First-principles data

Lu15BiO24 [R-3, No. 148] / HSE06 / calculated band-gap energy: 4.35 eV
Rb2Ba3Au18 [R-3m, No. 166] / r2SCAN+rVV10 / net magnetization: 0.00 μ_B/atom